DFT results

## Cu2CdSnSe2S2 (C2), electrons
HSE06+SOC results
thermopower at 300 K for a doping level of 1e+18 cm⁻³: -225 uV/K
thermopower at 300 K for a doping level of 1e+19 cm⁻³: -80 uV/K
thermopower at 300 K for a doping level of 1e+20 cm⁻³: -24 uV/K

## orthorhombic zinc metagermanate (ZnGeO3) (Pnma, #62), mobile electrons
HSE06+SOC results
thermopower at 300 K for a doping level of 1e+18 cm⁻³: -324 uV/K
thermopower at 300 K for a doping level of 1e+19 cm⁻³: -144 uV/K
thermopower at 300 K for a doping level of 1e+20 cm⁻³: -39 uV/K